First-principles data

4H-carborundum, Rh(i), 4H polytype, charge +2, spin 1/2, about Cs symmetry, nucleus: Si with 4 C at 1.85 to 1.94 Å, 2.65 Å from the atom with the most spin | HSE06 (remark: the isotropic part lacks core polarization) | ²⁹Si isotropic hyperfine coupling constant -18.9 MHz | axial spin-dipolar term b of the ²⁹Si A-tensor (A∥ = a_iso + 2b) -1.58 MHz